hafnium titanium silicide (HfTiSi2) (No. 11), scandium at the hafnium position, -0.8% biaxial strain in the (001) plane (indexed on the ordered cell), 25% Sc doping
functional: DFT-LDA
N(E) within ~0.4 eV of EF: 0.403 states/eV per atom

BiGe2S5Sb (No. 8)
functional: r²SCAN
crystallographic density Dx: 4.711 g/cm3
average nearest-neighbour interatomic distance: 2.467 Å
lattice constant a: 12.39 Å
unit-cell edge length b: 5.517 Å
unit cell dimension c: 8.692 Å
β (conventional cell): 131.0 deg

lanthanum manganese iron silicide (La2MnFeSi2) (No. 115)
functional: PET-OMat-S (machine-learned potential)
alloy formation enthalpy from the P4/nmm parent compounds LaFeSi and LaMnSi: 17.61 meV/atom

vanadium manganese phosphide (VMnP) (No. 129), (100) surface plane, d_slab = 8.7 Å
functional: GGA-PBE
remark: doubtful
theoretical band gap Eg: 0.0 eV

magnesium zinc oxide (Mg3Zn5O8) (No. 38), neutral zinc monovacancy (site 1 of 3), periodic cell with 32 atoms
functional: GGA-PBE
total magnetic moment per cell: 2 Bohr magnetons
largest local magnetic moment (spin contribution): 0.361 Bohr magnetons

molybdenum chromium carbide (MoCrC2) (No. 164)
functional: GGA-PBEsol
minimum optical phonon frequency ω_min at the Γ point (imaginary modes negative): 250.2 cm⁻¹

intermetallic KIn3 (No. 225), (110) surface plane, d_slab = 10.7 Å
functional: GGA-PBEsol
average nearest-neighbour interatomic distance: 3.147 Å
vertical distance between the film's topmost and bottommost nuclei: 11.50 Å
min. internuclear distance: 2.971 Å

ferroelectric orthorhombic hafnium oxide, (100) surface plane, d_slab = 10.4 Å
functional: PW91
remark: doubtful: the cells may differ in a second way, such as a distortion that only some of them made, so their differences needn't come from the stated change
ionisation energy: 7.2 eV

intermetallic YNi5 (No. 191)
functional: GGA-PBEsol
N(E) within ~0.4 eV of EF: 1.094 states/eV per atom
spin polarisation in the vicinity of the Fermi level: -25.92 %
largest local magnetic moment (spin contribution): 0.322 Bohr magnetons

cesium rubidium hydride (CsRbH2) (No. 166)
functional: PET-OMAD-S+D3(BJ) (machine-learned potential)
atomic volume: 26 Å^3/atom

CaGeHNi (No. 129), gallium at the germanium position, 12.5% Ga-doped
functional: GGA-PBEsol
N(E) within ~0.4 eV of EF: 0.382 states/eV per atom

intermetallic NbMo2 (No. 164)
functional: GGA-PBEsol
N(E) within ~0.4 eV of EF: 0.894 states/eV per atom

GeO4Si (No. 31), (010) surface plane, d_slab = 17.3 Å
functional: GGA-PBEsol
surface energy per unit area: 0.9 J/m²

alpha-cristobalite SiO2 (P41212), (001) surface, 7.0 Å film
functional: PBE+D3(BJ)
remark: doubtful: it includes the strain energy of another functional's geometry
surface energy per unit area: 2.0 J/m²
measured: SiO2 (phase not stated): mean surface energy = 0.307 J/m² (silica)

intermetallic Na3Li3Bi2 (No. 187)
functional: MACE-MPA-0 (machine-learned potential)
heat of formation: -0.4 eV atom⁻¹

AsGaIn2P2 (No. 9)
functional: r2SCAN+D3(BJ)
atomic volume: 24 Å^3/atom

CIn2S (No. 156)
functional: GGA-PBE
incompressibility: 60 GPa

MoSeTe (No. 187), neutral selenium-on-tellurium antisite, periodic cell with 24 atoms
functional: HSE06@PBE
theoretical largest gap near EF: 0.993 eV
theoretical energy gap between occupied and unoccupied states: 0.993 eV

delafossite CuAlO2 (R-3m), neutral Cu-on-Al antisite, under +0.8% of biaxial strain in the (0001) plane, 28-atom cell
functional: GGA-PBEsol
mean outward relaxation of the nearest neighbours around the defect: 0.097 Å
maximum atomic displacement in the host lattice: 0.098 Å

orthorhombic platinum silicide, (010) surface plane, d_slab = 7.2 Å
functional: DFT-LDA
WF: 5.0 eV
measured: PtSi (Pnma): work function = 5.4 eV (approximate mid-value of reported values)

Mg3SeTe2 (No. 186), (10-10) surface plane, d_slab = 7.8 Å
functional: vdW-DF2
theoretical lowest direct bandgap: 2.292 eV

cadmium fluoride, (111)-cut slab, roughly 10 Å in thickness, outermost F sites occupied by H
functional: GGA-PBE
electron affinity (EA): 3.4 eV

layered LiMoO2 (No. 166), (11-20) surface plane, d_slab = 5.5 Å
functional: GGA-PBEsol
remark: doubtful: the gap is so narrow that the bands may be crossed or inverted
theoretical band gap Eg: 0.1 eV

PtS2Se2Zr, isolated sheet
functional: DFT-LDA
remark: doubtful
ionisation energy: 5.8 eV

karrooite (MgTi2O5) (Cmcm), (001) surface, 10.1 Å film
functional: GGA-PBE
surface energy per unit area: 1.1 J/m²

ZrSnS2Te2 (P3m1), neutral Zr vacancy, 24-atom cell
functional: PBE+D3(BJ)
remark: doubtful: the cell, or its vacuum, may be too small for this result
mean outward relaxation of the nearest neighbours around the defect: -0.172 Å
maximum atomic displacement in the host lattice: 0.452 Å

YAlScGaN4 (Cm)
functional: GGA-PBEsol
ε(0): 29

Rb2CO3 (P63/mcm), (10-11) surface, 4.1 Å film
functional: r²SCAN
ionisation energy: 3.7 eV

Si2SnGe (P-4m2), neutral Ge-on-Si antisite, 32-atom cell
functional: r2SCANh
theoretical largest gap near EF: 0.665 eV
theoretical energy gap between occupied and unoccupied states: 0.665 eV

zinc aluminum gallium oxide (Zn6Al3GaO12) (No. 6)
functional: GGA-PBE
hole effective mass mh* harmonically averaged over directions: 1.179 m₀
alloy formation enthalpy from the R3m parent compounds Zn3Ga2O6 and Zn3Al2O6: 14.65 meV/atom

Cu3Au-type TiZn3
functional: GGA-PBEsol
lattice constant a: 3.851 Å
crystallographic density Dx: 7.092 g/cm3
average nearest-neighbour interatomic distance: 2.723 Å
min. internuclear distance: 2.723 Å
measured: a = 3.958 Å (L1_2 (AuCu3 type))

rhodium platinum oxide (RhPtO4) (No. 65), (010) surface plane, d_slab = 12.8 Å
functional: GGA-PBE
N(E) within ~0.2 eV of EF: 0.609 states/eV per atom